First-principles data

At the hybrid DFT (HSE06) level, tetragonal Ag2Zn (space group I4/mmm) ((100) biaxial strain, ε = +1.2%) shows a lowest optical-branch frequency at the BZ center (negative for an imaginary mode) of 84.37 cm⁻¹.
At the DFT (r2SCAN) level, hexagonal AuBaSn (space group P-6m2) (remark: doubtful: it relaxed to a cell whose proportions differ from the given one's by over 8%) shows a lowest optical-branch frequency at the BZ center (negative for an imaginary mode) of 63.72 cm⁻¹.
According to rev-vdW-DF2, monoclinic PtSSe (space group C2/m) (+2.4% (100) biaxial strain, out-of-plane dimension fixed) has a lowest optical-branch frequency at the BZ center (negative for an imaginary mode) of 94.11 cm⁻¹.
At the PET-OMat-S (machine-learned potential) level, hexagonal AuLaSn (space group P6_3mc) shows a lowest optical-branch frequency at the BZ center (negative for an imaginary mode) of 47.99 cm⁻¹.
At the MACE-MPA-0 (machine-learned potential) level, Y2Ir2Cu (space group Immm) shows a lowest optical-branch frequency at the BZ center (negative for an imaginary mode) of 83.45 cm⁻¹.
At the PET-OMAD-S (machine-learned potential) level, rhombohedral CRhV2 (space group R3m) shows a lowest optical-branch frequency at the BZ center (negative for an imaginary mode) of 121.6 cm⁻¹.
At the rev-vdW-DF2 level, half-Heusler IrSnTa shows a lowest optical-branch frequency at the BZ center (negative for an imaginary mode) of 154.3 cm⁻¹.
According to hybrid DFT (HSE06), tetragonal GeNi2Zn (space group P4/mmm) has a lowest optical-branch frequency at the BZ center (negative for an imaginary mode) of 89.06 cm⁻¹.
According to DFT (PBEsol), monoclinic HgN6 (space group C2) (in the ZnN6 lattice) has a lowest optical-branch frequency at the BZ center (negative for an imaginary mode) of -36.13 cm⁻¹.
According to hybrid DFT (HSE06), rhombohedral PtSr2Zn3 (space group R-3m) has a lowest optical-branch frequency at the BZ center (negative for an imaginary mode) of 45.19 cm⁻¹.
According to MACE-MPA-0 (machine-learned potential), Ti3Co4Zn (space group R-3m) has a lowest optical-branch frequency at the BZ center (negative for an imaginary mode) of 128.4 cm⁻¹.
At the DFT (r2SCAN) level, B2 rhodium aluminide (uniaxial [110] strain of +1%) shows a lowest optical-branch frequency at the BZ center (negative for an imaginary mode) of 278.0 cm⁻¹.
At the MACE-MPA-0 (machine-learned potential) level, L12 MnPt3 (space group Pm-3m) ((111) biaxial strain, ε = +1%) shows a lowest optical-branch frequency at the BZ center (negative for an imaginary mode) of 108.3 cm⁻¹.
According to hybrid DFT (HSE06), tetragonal PbTi2Zn (space group P4/mmm) has a lowest optical-branch frequency at the BZ center (negative for an imaginary mode) of 125.8 cm⁻¹.
According to PBEsol+D3(BJ), orthorhombic ordered Cd0.25Mg0.75Te (space group Pmm2) has a lowest optical-branch frequency at the BZ center (negative for an imaginary mode) of 32.73 cm⁻¹, an average high-frequency dielectric constant of 6.221 and a static refractive index n(0) averaged over directions of 2.494.
At the DFT (r2SCAN) level, orthorhombic IrMnNiPt (space group Pmmm) (in the VNiIrPt lattice) shows a lowest optical-branch frequency at the BZ center (negative for an imaginary mode) of 116.3 cm⁻¹.
At the DFT (PBEsol) level, cubic magnesium telluride (MgTe) (space group F-43m) ((001) biaxial strain, ε = +1.6%) shows a lowest optical-branch frequency at the BZ center (negative for an imaginary mode) of 232.6 cm⁻¹, an average high-frequency dielectric constant of 5.656, a static refractive index n(0) averaged over directions of 2.378 and a birefringence n∥ − n⊥ relative to the optic axis of -0.014.
At the hybrid DFT (HSE06) level, rhombohedral ordered Cd0.75Mg0.25S0.5Se0.5 (space group R3m) shows a lowest optical-branch frequency at the BZ center (negative for an imaginary mode) of 33.00 cm⁻¹.
According to DFT (PBEsol), tetragonal AuK5O2Se (space group P4/mmm) has a lowest optical-branch frequency at the BZ center (negative for an imaginary mode) of 57.02 cm⁻¹, an average high-frequency dielectric constant of 3.252 and a static refractive index n(0) averaged over directions of 1.803.
According to PET-MAD-S 1.6+D3(BJ) (machine-learned potential), ScBiSb2Se2Te4 (space group Pm) (+1.5% biaxial strain in the (010) plane) has a lowest optical-branch frequency at the BZ center (negative for an imaginary mode) of 36.47 cm⁻¹.
At the DFT (PBEsol) level, CsHS (space group P21/m) (+0.5% biaxial strain in the (010) plane) shows a lowest optical-branch frequency at the BZ center (negative for an imaginary mode) of 15.78 cm⁻¹, an average high-frequency dielectric constant of 2.973 and a static refractive index n(0) averaged over directions of 1.724.
At the rVV10 level, orthorhombic InSbSe3 (space group Cmc2_1) (uniaxial [100] strain of -3%) shows a lowest optical-branch frequency at the BZ center (negative for an imaginary mode) of 22.89 cm⁻¹.
According to DFT (PBEsol), tetragonal MgNb2Si2 (space group P4/mbm) has a lowest optical-branch frequency at the BZ center (negative for an imaginary mode) of 115.5 cm⁻¹, a 300 K lattice-scattering resistivity in the basal plane of 51.38 μΩ-cm, a c-axis electron-phonon resistivity at 300 K of 16.94 μΩ-cm, a λep of 0.366 and an electron mean free path λ (300 K) of 5.668 nm.
At the MACE-MPA-0 (machine-learned potential) level, rhombohedral CdPb4S3Se2 (space group R3m) shows a lowest optical-branch frequency at the BZ center (negative for an imaginary mode) of 25.75 cm⁻¹.